DFT results

PBEsol gives VP₂ (C2/m) a volume per atom of 13 Å^3/atom.
PBEsol predicts that Li₂F (P3̄m1) (+0.8% uniaxial deformation along [112̄0]) has a volume per atom of 12 Å^3/atom.